| compound | case | theory | remark | log10(k′/s⁻¹), with k′ the pseudo-first-order rate constant at 100 Pa co-reactant and 200 °C | log10(k′/s⁻¹), with k′ the pseudo-first-order rate constant at 100 Pa co-reactant and 300 °C | log10(k′/s⁻¹), with k′ the pseudo-first-order rate constant at 100 Pa co-reactant and 400 °C |
|---|---|---|---|---|---|---|
| the gas-phase reaction MoOCl4 + SiH4 → Mo(O)HCl3 + SiH3Cl | - | transition-state theory on r2SCAN-D4//PBE0-D3(BJ) | not checked against measurements | -6.0 | -4.4 | -3.3 |
| gas-phase reaction Zn(NEt2)2 + NH3 → Zn(NH2)(NEt2) + HNEt2 | - | transition-state theory on ωB97M-V//PBE0-D3(BJ) | not checked against measurements; the barrier from the reactants' complex may be much higher | 0.8 | 1.0 | 1.3 |
| gas-phase reaction Si(NCO)4 + H2O → Si(NCO)3(OH) + HNCO | - | transition-state theory on ωB97M(2)//PBE0-D3(BJ) | not checked against measurements; the barrier from the reactants' complex may be much higher | -10.0 | -7.9 | -6.3 |
| the gas-phase reaction SiH2Br2 + HF → SiH2FBr + HBr | - | transition-state theory on ωB97M-V//PBE0-D3(BJ) | not checked against measurements; the barrier from the reactants' complex may be much higher | -7.6 | -5.7 | -4.4 |
| gas-phase reaction NbCl5 + HF → NbFCl4 + HCl | - | transition-state theory on CCSD(T)//PBE0-D3(BJ) | not checked against measurements; the barrier from the reactants' complex may be much higher | 1.9 | 2.1 | 2.3 |
| gas-phase reaction SiMe3(NEt2) + NH3 → SiMe3(NH2) + HNEt2 | - | transition-state theory on ωB97M(2)//PBE0-D3(BJ) | not checked against measurements; the barrier from the reactants' complex may be much higher | -14.4 | -11.5 | -9.5 |
| gas-phase reaction Ir(C5Me5)(chd) + NH3 → Ir(NH2)(chd) + C5Me5H | chd: 1,3-cyclohexadiene | transition-state theory on ωB97M(2)//PBE0-D3(BJ) | not checked against measurements; the saddle lies below the separated products; the barrier from the reactants' complex may be much higher | -19.1 | -15.4 | -12.9 |
| gas-phase reaction Ge(OiPr)4 + H2S → Ge(OiPr)3(SH) + iPrOH | - | transition-state theory on r2SCAN-D4//PBE0-D3(BJ) | not checked against measurements; the barrier from the reactants' complex may be much higher | -4.3 | -3.2 | -2.4 |